Computed values

1. (0001) surface of wurtzite CoO bearing 5.7 bridging OH groups per square nanometre, representing cobalt native oxide, reaction O-H* + Hf(NMe2)4 → O-Hf(NMe2)3* + HNMe2 (Hf(NMe2)4 = tetrakis(dimethylamido)hafnium) at a full inhibitor layer of (dimethylamino)trimethylsilane (bound by SiMe3(NMe2) + H* → SiC3H9* + C2H7N; 2.8 per nm²), less one molecule per cell,, 1.40 nm² cell: r²SCAN+rVV10 (remark: not checked against measurements) apparent barrier (transition state vs. separated reactants) -0.65 eV, barrier height measured from the adsorbed state 0.13 eV, ΔE_rxn (separated reactants → adsorbed products) -1.44 eV, ΔE_r for non-interacting reactants going to non-interacting products -1.29 eV
2. clean (0001) facet of Ru, reaction HfCl4 → HfCl3* + Cl* at a full inhibitor layer of (dimethylamino)dimethyl(3,3,3-trifluoropropyl)silane (bound by SiMe2(C2H4CF3)(NMe2) → SiC7H15NF3* + ½ H2; 1.9 per nm²), less one molecule per cell,, 1.57 nm² cell: optB88-vdW//r²SCAN+rVV10 (remark: not checked against measurements; an unconfirmed saddle; the inhibitors move aside, over an unknown barrier) apparent barrier (transition state vs. separated reactants) -2.36 eV, barrier height measured from the adsorbed state 0.38 eV, shift of the transition-state energy by the inhibitor, inhibited less uninhibited surface, each at its best site -0.12 eV
3. OH/H-terminated Si0.5Ge0.5(100) (Si-OH and Ge-H on every dimer, alternating from side to side along the row), reaction MoOCl4 → MoOCl3* + Cl* (opening one of the surface's Si-Ge bonds), 1.22 nm² cell: r²SCAN+rVV10 (remark: this method missed its lab check on barriers; a lower path may exist; one random arrangement of the alloy; the saddle covers only part of the step; the saddle may be that of another motion) apparent barrier (transition state vs. separated reactants) -0.53 eV
4. amorphous Si3N4 with 4.3×10¹⁴ cm⁻² NH2 and 4.3×10¹⁴ cm⁻² NH, reaction [C9H21NO3Si]H* + HfCl4 → [C9H21NO3Si]HfCl3* + HCl at a full inhibitor layer of (3-aminopropyl)triethoxysilane (bound by APTES → SiC9H22NO3* + H*; 1.7 per nm²), 1.16 nm² cell: HSE06-D3(BJ)//r²SCAN+rVV10 (remark: not checked against measurements; from a constrained structure, not a true saddle; its edge-sharing tetrahedra may be unusually reactive; one patch of a glass that a learned potential made; the products lie above the transition state; the reference layer relaxed to a lower form; the slab has a lower form) apparent barrier (transition state vs. separated reactants) -0.32 eV
5. clean (111) facet of Cu, reaction HfCl4 → HfCl3* + Cl* at a full inhibitor layer of diethyl disulfide (bound by Et2S2 → 2 C2H5S*; 2.7 per nm²), less one molecule per cell,, 1.48 nm² cell: r²SCAN+rVV10 (remark: not checked against measurements; the inhibitors move aside, over an unknown barrier; the reference layer relaxed to a lower form) apparent barrier (transition state vs. separated reactants) -1.48 eV, barrier height measured from the adsorbed state 0.31 eV, shift of the transition-state energy by the inhibitor, inhibited less uninhibited surface, each at its best site -0.37 eV, ΔE_rxn (separated reactants → adsorbed products) -1.91 eV
6. clean (0001) facet of Co, reaction CoCp(CO)2 → Co(C5H5)(CO)* + CO* (CoCp(CO)2 = dicarbonyl(cyclopentadienyl)cobalt) at a full inhibitor layer of acetylacetone (enol) (bound by Hacac → C5H7O2* + ½ H2; 2.7 per nm²), 1.47 nm² cell: r²SCAN+rVV10 (remark: not checked against measurements; from a constrained structure, not a true saddle; the inhibitors move aside, over an unknown barrier; the top may be a constrained point on the way into the layer) apparent barrier (transition state vs. separated reactants) 0.95 eV, shift of the transition-state energy by the inhibitor, inhibited less uninhibited surface, each at its best site 3.48 eV
7. OH-terminated amorphous SiO2 (4.1 OH nm⁻²), reaction O-H* + HfCl4 → O-HfCl3* + HCl at a full inhibitor layer of benzoic acid (bound by PhCOOH + OH* → C7H5O2* + H2O; 3.4 per nm²), less one molecule per cell,, 1.45 nm² cell: optB88-vdW//r²SCAN+rVV10 (remark: not checked against measurements; one patch of a glass that a learned potential made; the slab has a lower form) apparent barrier (transition state vs. separated reactants) -0.51 eV, barrier height measured from the adsorbed state 1.09 eV, shift of the transition-state energy by the inhibitor, inhibited less uninhibited surface, each at its best site 0.18 eV, ΔE_rxn (separated reactants → adsorbed products) -0.53 eV, ΔE_r for non-interacting reactants going to non-interacting products -0.71 eV
8. amorphous HfO2 with 6.7 OH per nm², reaction Hf(NMe2)4 → HfC8H24N4(H)* (in which the surface's O-H bond parts, with what it took from the surface in brackets; Hf(NMe2)4 = tetrakis(dimethylamido)hafnium) at a full inhibitor layer of benzotriazole (bound by benzotriazole + OH* → C6H4N3* + H2O; 4.2 per nm²), 1.19 nm² cell: rev-vdW-DF2//r²SCAN+rVV10 (remark: not checked against measurements; one patch of a glass that a learned potential made; the inhibitors move aside, over an unknown barrier) apparent barrier (transition state vs. separated reactants) 1.76 eV, barrier height measured from the adsorbed state 2.49 eV